DFT results

## hydrogen-covered silicon (111) surface, reaction SiH3CH3(g) + H* → SiH2CH3* + H2(g) (exchange with a surface group; the two bonds swap partners) at a surface Si atom, cell cross-section 1.15 nm² parallel to the surface
HSE06-D3(BJ)//r2SCAN+rVV10 results
remark: not checked against measurements
adsorption energy of the reactant before it reacts (negative values mean binding): -0.25 eV
net reaction energy including product desorption, from separated reactants to separated products: -0.35 eV
reaction energy ΔE, separated reactants → adsorbed products (before desorption): -0.40 eV
ΔE_des of the gaseous product: 0.05 eV

## H-saturated Ge(100)-(2×1) dimer surface, one H per dimer atom, reaction Ge-H* + InMe3 → Ge-Me* + InHMe2 (ligand's swap with surface hydrogen), cell cross-section 1.28 nm² parallel to the surface
HSE06-D3(BJ)//r2SCAN+rVV10 results
remark: not checked against measurements
adsorption energy of the reactant before it reacts (negative values mean binding): -0.69 eV
net reaction energy including product desorption, from separated reactants to separated products: -0.12 eV
reaction energy ΔE, separated reactants → adsorbed products (before desorption): -0.73 eV
ΔE_des of the gaseous product: 0.61 eV

## (0001) surface of β-Si3N4 covered with NH2 (6.0 nm⁻²) and NH (6.0 nm⁻²), reaction Si-N-H* + AlMe3 → Si-N-AlMe2* + CH4 (next cycle's ligand exchange; following N-H* + SiCl4 → N-SiCl3* + HCl and then N-SiCl3* + NH3 → N-SiCl2(NH2)* + HCl and then N-SiCl2(NH2)* + NH3 → N-SiCl(NH2)2* + HCl and then N-SiCl(NH2)2* + NH3 → N-Si(NH2)3* + HCl; the grafted Si is bonded to one NH of the surface), calculated in a cell of 1.50 square nanometers
HSE06-D3(BJ)//r2SCAN+rVV10 results
remark: not checked against measurements
ΔE_ads of the pre-reaction complex (negative when bound): -1.61 eV
reaction energy after byproduct desorption, relative to the separated reactants: -2.07 eV
overall reaction energy at the most favourable site found (isolated reactants → isolated products): -2.35 eV
ΔE (separated reactants → adsorbed products, before desorption): -2.19 eV
energy required to desorb the gaseous product: 0.12 eV

## α-cristobalite SiO2(101) with 4.9 single silanols per nm², reaction O-Zr(NEtMe)3* + NH2 → O-Zr(NEtMe)2(NMeCHMe)* + NH3 (hydrogen abstraction by a radical; following O-H* + Zr(NEtMe)4 → O-Zr(NEtMe)3* + HNEtMe; the grafted Zr is bonded to one O and one OH of the surface), 1.63 nm² cell
RPBE//r2SCAN+rVV10 results
remark: not checked against measurements; no other adsorption site was searched
ΔE_ads of the pre-reaction complex (negative when bound): -0.13 eV

## hydroxylated anatase TiO2(001), with 4.7 terminal OH per nm², reaction O-H* + ZrCl4 → O-ZrCl3* + HCl (first ligand exchange), 1.28 nm² cell
r2SCAN+rVV10 results
remark: not checked against measurements
adsorption energy of the reactant before it reacts (negative values mean binding): -1.44 eV
net reaction energy including product desorption, from separated reactants to separated products: -0.63 eV
reaction energy from separated reactants to separated products, best site found: -0.74 eV

## clean AlN(10-10), reaction In(CH3)3(g) → In(CH3)2* + CH3* (dissociative adsorption; In(CH3)2 goes to the N atom and CH3 to the Al atom) at two top atoms that face each other across a trough (bare Al and bare N), 1.23 nm² cell
rev-vdW-DF2//r2SCAN+rVV10 results
remark: not checked against measurements
adsorption energy of the reactant before it reacts (negative values mean binding): -1.98 eV
E(product) − E(separated reactants): -2.20 eV

## TiN(111) with a full monolayer of NH in the next-layer N positions, reaction N-TiCl3* + H → N-TiCl2* + HCl (ligand's removal by a hydrogen atom; following N-H* + TiCl4 → N-TiCl3* + HCl; the grafted Ti is bonded to one N and two NH of the surface), cell cross-section 0.93 nm² parallel to the surface
rev-vdW-DF2//r2SCAN+rVV10 results
remark: not checked against measurements
adsorption energy of the reactant before it reacts (negative values mean binding): -0.16 eV
net reaction energy including product desorption, from separated reactants to separated products: -1.75 eV
reaction energy ΔE, separated reactants → adsorbed products (before desorption): -2.18 eV
ΔE_des of the gaseous product: 0.43 eV

## (100)-oriented LiF surface, ligand transfer F* + SiCl3(CH3) → Cl* + SiFCl2(CH3), which hands Cl to a top Li atom (originally bonded to 5 F), simulation cell with a 1.18 nm² cross-section parallel to the surface
rev-vdW-DF2//r2SCAN+rVV10 results
remark: not checked against measurements
ΔE_ads before reaction (negative if bound): -0.30 eV
reaction energy before product desorption, relative to the separated reactants: 0.59 eV
E_rxn for the most stable form of the surface found, isolated reactants to isolated products: -0.10 eV

## fluorinated α-Al2O3(0001), with 10.2 F per nm², ligand transfer F* + HI → I* + HF, which hands I to a top Al atom (originally bonded to 2 O and 2 F), 1.37 nm² cell
ωB97M-V//r2SCAN+rVV10 results
remark: not checked against measurements; the starting site has a lower form
ΔE_ads before reaction (negative if bound): -0.34 eV
reaction energy ΔE = E(separated products) − E(separated reactants): 0.24 eV
reaction energy before product desorption, relative to the separated reactants: 0.06 eV
energy change on desorption of the gaseous product: 0.17 eV

## otherwise clean A-face GaAs(111) in the 2×2 reconstruction, reaction H2(g) + CH3* → H* + CH4(g) (exchange with a surface group; the molecule's H atom bonds to the surface group's C atom, and the rest of the molecule stays on the surface) at a surface Ga atom, H on an adjacent As, 1.66 nm² surface cell
r2SCAN+rVV10 results
remark: not checked against measurements
adsorption energy of the reactant before it reacts (negative values mean binding): -0.06 eV
net reaction energy including product desorption, from separated reactants to separated products: -0.33 eV
reaction energy ΔE, separated reactants → adsorbed products (before desorption): -0.48 eV
ΔE_des of the gaseous product: 0.15 eV

## clean AlAs(110), reaction As(CH3)3(g) → As(CH3)2* + CH3* (dissociative adsorption; As(CH3)2 goes to the As atom and CH3 to the Al atom) at two bonded surface atoms (bare Al and bare As), 1.36 nm² cell
RPBE//r2SCAN+rVV10 results
remark: not checked against measurements
ΔE_ads of the pre-reaction complex (negative when bound): -0.42 eV
E(product) − E(separated reactants): -0.05 eV

## bare Pd(111), reaction N2H4 → NH2* + NH2* (dissociative adsorption), 1.05 nm² cell
RPBE//r2SCAN+rVV10 results
remark: not checked against measurements; its electronic state is in doubt
adsorption energy of the reactant before it reacts (negative values mean binding): -0.49 eV
E(product) − E(separated reactants): -0.89 eV

## hydroxylated wurtzite ZnO(0001) with 5.6×10¹⁴ cm⁻² bridging OH groups, reaction O-In(NMe2)2* + H2O → O-In(NMe2)(OH)* + HNMe2 (co-reactant's ligand exchange; following O-H* + In(NMe2)3 → O-In(NMe2)2* + HNMe2; the grafted In is bonded to one O and one OH of the surface), cell cross-section 1.08 nm² parallel to the surface
HSE06-D3(BJ)//r2SCAN+rVV10 results
remark: not checked against measurements; the polar slab has an unscreened field; the reference surface relaxed to a lower form
adsorption energy of the reactant before it reacts (negative values mean binding): -1.17 eV
net reaction energy including product desorption, from separated reactants to separated products: 0.28 eV
reaction energy from separated reactants to separated products, best site found: -0.34 eV
reaction energy ΔE, separated reactants → adsorbed products (before desorption): -1.07 eV
ΔE_des of the gaseous product: 1.35 eV

## hydroxylated rutile SnO2(110) with 4.7 terminal OH and 4.7 μ-OH per nm², reaction O-H* + InCp → O-In* + CpH (first ligand exchange), cell cross-section 1.29 nm² parallel to the surface
r2SCAN+rVV10 results
remark: not checked against measurements; a bond of the adsorbed molecule has already changed; sensitive to the slab's thickness
adsorption energy of the reactant before it reacts (negative values mean binding): -1.29 eV

## GaN(10-10), with one OH on each top Ga and one H on each top N, etch step *NH + HF(g) → F (on 1 Ga) + *NH-H (HF splitting its H-F bond), 0.99 nm² cell
rev-vdW-DF2//r2SCAN+rVV10 results
remark: not checked against measurements
ΔE_ads prior to reaction (< 0 when bound): -0.79 eV
energy change on forming the product from the separated reactants: 0.80 eV

## Si0.5Ge0.5(100)-(2×1), with one H on each dimer atom, etch step (*GeH)(*Si)2SiH + H2O2(g) → (*Si)2SiH(OH) + *GeH(OH) (H2O2 breaking the Si-Ge dimer bond), at the Si that starts bonded to H at 1.49, Si at 2.35, Si at 2.36 and Ge at 2.46 Å, whose 2.46 Å bond breaks, 1.22 nm² cell
r2SCAN+rVV10 results
remark: not checked against measurements; one random arrangement of the alloy
ΔE_ads prior to reaction (< 0 when bound): -0.27 eV
energy change on forming the product from the separated reactants: -4.68 eV

## amorphous AlOF, ligand transfer F* + GeCl4 → Cl* + GeFCl3, which hands Cl to a top Al atom (originally bonded to 4 F and 2 O), 1.39 nm² cell
ωB97M-V//r2SCAN+rVV10 results
remark: not checked against measurements; one site of one small amorphous model; the starting site has a lower form
ΔE_ads before reaction (negative if bound): -0.56 eV
reaction energy ΔE = E(separated products) − E(separated reactants): 0.38 eV
reaction energy before product desorption, relative to the separated reactants: -0.61 eV
energy change on desorption of the gaseous product: 0.99 eV

## bare HfO2(-111) in the monoclinic phase, reaction SiH(NMe2)3 → SiH(NMe2)2* + NMe2* (dissociative adsorption), cell cross-section 1.31 nm² parallel to the surface
ωB97M-V//r2SCAN+rVV10 results
remark: not checked against measurements
adsorption energy of the reactant before it reacts (negative values mean binding): -2.10 eV
E(product) − E(separated reactants): -2.31 eV
reaction energy relative to the separated reactants, product at the best site found: -2.96 eV

## otherwise adsorbate-free GaSb(110) surface, reaction PH3(g) + Cl* → PH2* + HCl(g) (exchange with a surface group; the molecule's H atom bonds to the surface group's Cl atom, and the rest of the molecule stays on the surface) at a surface Ga atom, H on an adjacent Sb, 1.58 nm² surface cell
ωB97M-V//r2SCAN+rVV10 results
remark: not checked against measurements
adsorption energy of the reactant before it reacts (negative values mean binding): -0.98 eV
net reaction energy including product desorption, from separated reactants to separated products: 0.75 eV
reaction energy ΔE, separated reactants → adsorbed products (before desorption): 0.26 eV
ΔE_des of the gaseous product: 0.49 eV

## hydroxylated β-Ga2O3 substrate, (010) face, OH site density 5.8 nm^-2 (terminal) and 5.8 nm^-2 (bridging), reaction O-ZnMe* + H2O → O-Zn(OH)* + CH4 (co-reactant's ligand exchange; following O-H* + ZnMe2 → O-ZnMe* + CH4; the grafted Zn is bonded to one O and two OH of the surface), cell cross-section 1.37 nm² parallel to the surface
ωB97M-V//r2SCAN+rVV10 results
remark: not checked against measurements
adsorption energy of the reactant before it reacts (negative values mean binding): -0.77 eV
net reaction energy including product desorption, from separated reactants to separated products: 0.08 eV
reaction energy from separated reactants to separated products, best site found: -1.10 eV
reaction energy ΔE, separated reactants → adsorbed products (before desorption): -0.22 eV
ΔE_des of the gaseous product: 0.30 eV

## bare monoclinic ZrO2(-111), ligand transfer O* + PCl3 → O-PCl2* + Cl*, which hands Cl to a top Zr atom (originally bonded to 6 O), 1.33 nm² cell
ωB97M-V//r2SCAN+rVV10 results
remark: not checked against measurements
ΔE_ads before reaction (negative if bound): -1.06 eV

## OH-terminated amorphous InGaZnO4 (6.9 OH nm⁻²), reaction O-SiH(NMe2)2* + H2O → O-SiH(NMe2)(OH)* + HNMe2 (co-reactant's ligand exchange; following O-H* + SiH(NMe2)3 → O-SiH(NMe2)2* + HNMe2; the grafted Si is bonded to one O of the surface), calculated in a cell of 1.16 square nanometers
r2SCAN+rVV10 results
remark: not checked against measurements; one patch of a glass that a learned potential made
ΔE_ads of the pre-reaction complex (negative when bound): -0.80 eV
reaction energy after byproduct desorption, relative to the separated reactants: -0.38 eV
overall reaction energy at the most favourable site found (isolated reactants → isolated products): -0.43 eV
ΔE (separated reactants → adsorbed products, before desorption): -1.50 eV
energy required to desorb the gaseous product: 1.12 eV

## (010)-oriented YF3 surface, ligand transfer F* + TiCl4 → Cl* + TiFCl3, which hands Cl to a top Y atom (originally bonded to 8 F), simulation cell with a 1.66 nm² cross-section parallel to the surface
RPBE//r2SCAN+rVV10 results
remark: not checked against measurements
ΔE_ads before reaction (negative if bound): 0.50 eV
reaction energy ΔE = E(separated products) − E(separated reactants): 0.06 eV
reaction energy before product desorption, relative to the separated reactants: 0.42 eV
energy change on desorption of the gaseous product: -0.36 eV

## α-AlF3(01-12), five-coordinated site, ligand transfer F* + CCl4 → Cl* + CFCl3, which hands Cl to a top Al atom (originally bonded to 5 F), simulation cell with a 1.92 nm² cross-section parallel to the surface
r2SCAN+rVV10 results
remark: not checked against measurements
ΔE_ads before reaction (negative if bound): -0.69 eV
reaction energy before product desorption, relative to the separated reactants: -0.21 eV